formula & symmetry & theory & remark & energy of mixing from MnCo2Sn and MnRu2Sn in the P4/mmm structure [meV/atom] \\
\hline
Mn₂Co₃RuSn₂ & Fmmm, No. 69 & AM05 & doubtful: it includes the strain energy of another functional's geometry & 35.84 \\